LAK on r²SCAN geometries run on InGaZnO4 (R3m) containing 1.4×10²¹ cm⁻³ of Se_Ga defects (11.1% of Ga sites), crystalline, separate Ga and Zn layers, periodic dopants (q = 0, site sym. m), undoped r2SCAN cell, w/o SOC (remark: not checked against measurements; another form is close in energy, and other methods may prefer it) finished: computed centroid of the second-lowest minority-spin impurity band in the band gap, measured from the valence band maximum = 2.26 eV, computed lowest energy of the second-lowest minority-spin intragap impurity band above the VB edge = 2.20 eV, computed E_top of the second-lowest minority-spin gap impurity band, referenced to EV = 2.28 eV, band filling of the second-lowest minority-channel impurity band inside the gap = 0.0 %, Se share of the second-lowest minority-spin impurity band in the gap = 52 %, contribution of the neighbors of Se to the second-lowest minority-spin impurity band in the gap = 30 %
TASK on r²SCAN geometries run on P63mc 4H-SiC with 6.25% Be occupancy of the C sublattice (3.0×10²¹ cm⁻³), charge-neutral periodic doping, quasicubic site bonded to 4 silicon atoms, cell fixed to the undoped r2SCAN lattice, dopant site symmetry 3m, no spin-orbit interaction (remark: not checked against measurements; another form is close in energy, and other methods may prefer it; the valence band edge is ill-defined) finished: computed centroid of the second-lowest minority-spin impurity band in the band gap, measured from the valence band maximum = 1.06 eV, computed lowest energy of the second-lowest minority-spin intragap impurity band above the VB edge = 0.69 eV, computed E_top of the second-lowest minority-spin gap impurity band, referenced to EV = 2.49 eV, band filling of the second-lowest minority-channel impurity band inside the gap = 81 %, Be share of the second-lowest minority-spin impurity band in the gap = 29 %, contribution of the neighbors of Be to the second-lowest minority-spin impurity band in the gap = 32 %
LAK on r²SCAN geometries run on heavily cadmium-doped 3C-SiC (F-43m, doping concentration 1.5×10²¹ cm⁻³, 3.12% Si-site substitution), periodic dopants in the neutral charge state, lattice vectors of the r2SCAN-relaxed undoped host, spin-orbit effects omitted (remark: not checked against measurements; the valence band edge is ill-defined) finished: computed centroid of the second-lowest minority-spin impurity band in the band gap, measured from the valence band maximum = 0.80 eV, computed lowest energy of the second-lowest minority-spin intragap impurity band above the VB edge = 0.72 eV, computed E_top of the second-lowest minority-spin gap impurity band, referenced to EV = 0.90 eV, band filling of the second-lowest minority-channel impurity band inside the gap = 4 %, Cd share of the second-lowest minority-spin impurity band in the gap = 18 %, contribution of the neighbors of Cd to the second-lowest minority-spin impurity band in the gap = 39 %
TASK on r²SCAN geometries run on P63mc 4H-SiC with 2.78% Be occupancy of the C sublattice (1.3×10²¹ cm⁻³), charge-neutral periodic doping, quasicubic site bonded to 4 silicon atoms, cell fixed to the undoped r2SCAN lattice, dopant site symmetry 3m, no spin-orbit interaction (remark: not checked against measurements; another form is close in energy, and other methods may prefer it; the valence band edge is ill-defined) finished: computed centroid of the second-lowest minority-spin impurity band in the band gap, measured from the valence band maximum = 1.41 eV, computed lowest energy of the second-lowest minority-spin intragap impurity band above the VB edge = 1.05 eV, computed E_top of the second-lowest minority-spin gap impurity band, referenced to EV = 2.12 eV, band filling of the second-lowest minority-channel impurity band inside the gap = 9 %, Be share of the second-lowest minority-spin impurity band in the gap = 25 %, contribution of the neighbors of Be to the second-lowest minority-spin impurity band in the gap = 35 %